First-principles data

tetragonal Au6 Cu1 Pd1 (#123) was studied in OFR2, where its mean density of states in a window of roughly ±0.4 eV centred on EF equals 0.319 states/eV per atom.